First-principles data

crystal	symmetry	functional	DOS near EF (about ±0.2 eV) [states/eV per atom]	maximum atom-resolved spin moment [μ_B]	largest absolute orbital contribution to an atom's magnetic moment [μ_B]
TiIrCoCu	F4̄3m	PBEsol+SOC	1.187	0.466	0.036